amorphous SiO2 with a methylated surface, used as a model of SiOCH, having 2.8 Si-CH3 and 1.4 OH per square nanometer, reaction O-H* + HfCl4 → O-HfCl3* + HCl at a full inhibitor layer of bis(dimethylamino)dimethylsilane (bound by SiMe2(NMe2)2 + H* → SiC4H12N* + C2H7N; 0.7 per nm²), surface cell area 1.45 nm²
functional: HSE06-D3(BJ)//r2SCAN+rVV10
remark: not checked against measurements; one patch of a glass that a learned potential made; the slab may have a lower form
transition-state energy (relative to the separated reactants): 0.11 eV
activation barrier (from the adsorbed state): 0.79 eV
shift of the transition-state energy by the inhibitor (inhibited less uninhibited surface, each at its best site): 0.50 eV
reaction energy (from the separated reactants to the adsorbed products): -0.20 eV
reaction energy (from the separated reactants to the separated products): 0.13 eV